| crystal | symmetry | method | remark | energy relative to the I-4m2 order [meV/atom] |
|---|---|---|---|---|
| orthorhombic SnBi₂Se₄ | Fmmm | GFN1-xTB (tight binding) | - | 9.762 |
| tetragonal TiMoN | I4₁md | SevenNet-l3i5 (machine-learned potential) | - | -30.84 |
| tetragonal KRbSeBr₆ | P4/nmm | r2SCAN+D3(BJ) | doubtful: it includes the strain energy of another functional's geometry | -0.474 |
| orthorhombic HfSnS₄ | I2₁2₁2₁ | SCAN | doubtful: it includes the strain energy of another functional's geometry | -10.35 |
| orthorhombic In₃Sb₂As | C222 | DFT-PBE | - | -1.521 |
| orthorhombic CaMgNH | Imma | DFT-r2SCAN | - | -111.7 |
| orthorhombic Zn₃SeTe₂ | C222₁ | AM05 | doubtful: it includes the strain energy of another functional's geometry | -4.531 |
| orthorhombic InGa₂As₃ | C222 | rSCAN | doubtful: it includes the strain energy of another functional's geometry | -0.370 |